Calculated properties

formula & symmetry & method & result \\
\hline
Rb₄(O₂)₂Cl & P2/m & HSE06 & calculated least direct gap 1.78 eV \\
AcCoSeO6 & P312 & r2SCAN+U & formation energy -1.9 eV/atom \\
Na₄YSc₃Se₈ & R3̄m & r²SCAN & field gradient Vzz (Y) 0.84 ×10²¹ V/m²; field gradient's asymmetry (Y) 0.00; field gradient Vzz (Sc) -0.32 ×10²¹ V/m²; field gradient's asymmetry (Sc) 0.57; quadrupole coupling size (Sc) 1.68 MHz; highest NQR line (Sc) 0.348 MHz \\
C₁₆H₈F₄I₂N₄ & P1̄ & r2SCAN+rVV10 & nearest neighbours (C–H) 1.08 Å; nearest neighbours (N–N) 1.26 Å; nearest neighbours (C–N) 1.33 Å; nearest neighbours (C–F) 1.34 Å; nearest neighbours (C–C) 1.38 Å; nearest neighbours (C–I) 2.11 Å \\
La₂Rh₄ZnSi₃ & P4̄m2 & r²SCAN & shear modulus 41.3 GPa; Young's modulus 113 GPa; Poisson ratio 0.37; density 7.87 g/cm³; hydrostatic bulk modulus 146 GPa; universal anisotropy index 0.44 \\
UHSeI & R3m & HSE06 & calculated least direct gap 2.33 eV \\
K₂Cu₂NiF₆ & C2/m & r2SCAN+U & electron density of states mass 0.73 m_e; effective density of conduction states at 300 K 1.6e+19 per cm³; distance to the next conduction band of its spin 0.71 eV; hole mass 40 m_e; hole density of states mass 19 m_e; effective density of valence states at 300 K 2.1e+21 per cm³ \\
Mg6Pd5Pt & Cmmm & r²SCAN & plasma frequency 6.40 eV; rms Fermi velocity 9.13 ×10⁵ m/s; resistivity times mean free path 11.7 ×10⁻¹⁶ Ω m²; lowest plasma frequency 5.12 eV; highest plasma frequency 7.04 eV; resistivity times mean free path along best axis 9.55 ×10⁻¹⁶ Ω m² \\
C31H41ClCuN5O & P1 & r2SCAN + SOC & valence spin splitting 0.00 meV; conduction spin splitting 0.00 meV \\
Bi₄O₅F₂ & P1̄ & r²SCAN & electrons per atom (filled shells, F 2p) 5.6; band centre from the valence band top (filled shells, F 2p) -4.28 eV \\
Ti₂V₂Mo₃ & R3̄m & r²SCAN & states at the Fermi level 0.93 per eV per atom \\
Cs₂ZnTe₂ & Ibam & r2SCAN+rVV10 & formation energy -1.1 eV/atom \\
La3Ag4P4O2 & I4/mmm & r²SCAN & interband ε2 (0.5 eV) 17; interband ε2 (0.75 eV) 15; interband ε2 (1 eV) 9.7; interband ε2 (1.25 eV) 2.5; interband ε2 (1.5 eV) 1.3; interband ε2 (2 eV) 8.2 \\
C₁₄H₈Cl₂N₂O₂ & P2₁/c & r2SCAN+rVV10 & energy above hull 362 meV/atom; cohesive energy 5.25 eV/atom; density 1.65 g/cm³ \\
Sr₂AuIn₆ & P3̄m1 & r²SCAN & states at the Fermi level 0.45 per eV per atom \\
HfTi₂Ir₂In₃ & Amm2 & r²SCAN & electrons per atom (filled shells, Hf 5d) 3.1; band centre from the Fermi level (filled shells, Hf 5d) -3.12 eV; electrons per atom (filled shells, Ti 3d) 2.8; band centre from the Fermi level (filled shells, Ti 3d) -2.32 eV; electrons per atom (filled shells, Ir 5d) 7.9; band centre from the Fermi level (filled shells, Ir 5d) -3.50 eV \\